Computed values

Sc4ZrO [C2/m] / DFT-r2SCAN (remark: the crystal is unstable) / exothermicity of the reaction with Mg(s) 0.63 eV per Mg atom
Hf2TiN3 [P-3m1] / DFT-r2SCAN (remark: the crystal is unstable) / exothermicity of the reaction with Mg(s) 0.96 eV per Mg atom